Calculated properties

## beryllium polyphosphate (BeP2O6) in #43
PBE0 results
theoretical VBM–CBM gap: 9.09 eV

## calcium dicarbide (CaC2) in #152
r2SCAN results
E_f: -0.13 eV/atom
experiment: CaC2 (I4/mmm): formation enthalpy = -62.76 kJ/mol (298 K)

## NaCo3CrS5 in #160
r2SCAN results
volume per atom: 17.9 Å3/atom

## CaNi5As3 in #63
r2SCAN results
crystallographic density Dx: 7.11 g/cm^3
energy relative to the most stable decomposition products: -22 meV per atom
cohesive energy per atom: 4.31 eV/atom
density of states at the Fermi level: 0.48 per eV per atom

## Li7Rh in #11
r2SCAN results
volume per atom: 16.6 Å3/atom

## ordered RbBr0.5Cl0.5 in #166
PBE results
volume per atom: 40.3 Å3/atom

## K2Tl2Al3F13 in #11
r2SCAN+rVV10 results
volume per atom: 14.6 Å3/atom

## CaY3Mn4Si4 in #99
r2SCAN results
net spin moment: 0.00 μ_B/atom